First-principles data

An In atom (neighbours O at 2.00, 2.06, 2.17, 2.18 and 2.24 Å; nearest metal Zn at 3.09 Å; 4.73 Å from the defect) at an O vacancy holding two H (charge +1; as H2; the missing O was bonded to 2 In and 1 Ga; nearest metals In at 2.1 Å, Ga at 2.3 Å, In at 3.0 Å, Ga at 3.7 Å and Ga at 3.8 Å) in a-InGaZnO4 was studied in LAK on r2SCAN geometries (remark: not checked against measurements; a learned potential made the glass; it may ionize in a larger cell; the isotropic part lacks core polarization; this form is never the stable one in HSE06), where its isotropic ¹¹⁵In HFCC equals 137 MHz, its principal hyperfine parameter Aii of ¹¹⁵In (smallest in magnitude) equals 136 MHz, its A_mid(¹¹⁵In) (hyperfine principal value of intermediate magnitude) equals 136 MHz and its ¹¹⁵In HFCC (largest-magnitude principal component) equals 138 MHz.